First-principles data

Ca1 Cr1 Mn1 P2 (space group I-4m2, no. 119), under biaxial strain of -1.5% in the (100) plane
functional: DFT (PBEsol)
remark: without LO-TO splitting
highest Γ-point phonon frequency: 427 cm^-1

Cd1 F6 Hf1 (space group Fm-3m, no. 225)
functional: AM05
remark: without LO-TO splitting
highest Γ-point phonon frequency: 650 cm^-1

Al1 Pd2 (space group I4/mmm, no. 139), in the AlAu2 lattice
functional: DFT (PBEsol)
remark: without LO-TO splitting
highest Γ-point phonon frequency: 187 cm^-1

NbRuNiAl (space group I-4m2), at 8 GPa
functional: DFT (PBEsol)
remark: without LO-TO splitting
highest Γ-point phonon frequency: 361 cm^-1

Au1 Nb1 (space group Pmma, no. 51)
functional: HSE06 hybrid DFT
remark: without LO-TO splitting
highest Γ-point phonon frequency: 198 cm^-1

L21 MnPd2In, under biaxial strain of +1.5% in the (001) plane, other dimensions fixed
functional: DFT (PBEsol)
remark: without LO-TO splitting
highest Γ-point phonon frequency: 177 cm^-1

C3 Hf2 Nb1 (space group P-3m1, no. 164), uniaxially strained by +1.6% along [0001], zero transverse strain
functional: MACE-MPA-0 (machine-learned potential)
remark: without LO-TO splitting
highest Γ-point phonon frequency: 619 cm^-1

Hg1 Se1 Si1 (space group Pmn21, no. 31)
functional: HSE06 hybrid DFT
remark: doubtful: it relaxed to a cell whose proportions differ from the given one's by over 8%; without LO-TO splitting
highest Γ-point phonon frequency: 329 cm^-1

Fe2 Si1 (space group P-3m1, no. 164), under biaxial strain of +1% in the (0001) plane, other dimensions fixed
functional: SevenNet-l3i5 (machine-learned potential)
remark: without LO-TO splitting
highest Γ-point phonon frequency: 330 cm^-1

Ag1 Au1 In2 (space group Pm, no. 6)
functional: DFT (PBEsol)
remark: doubtful: it relaxed to a cell whose proportions differ from the given one's by over 8%; without LO-TO splitting
highest Γ-point phonon frequency: 154 cm^-1

Cl2 Mn1 O2 Sr2 (space group I4/mmm, no. 139)
functional: DFT (PBEsol)
remark: without LO-TO splitting
highest Γ-point phonon frequency: 510 cm^-1

In4N3Sb (space group Pm)
functional: HSE06 hybrid DFT
remark: without LO-TO splitting
highest Γ-point phonon frequency: 538 cm^-1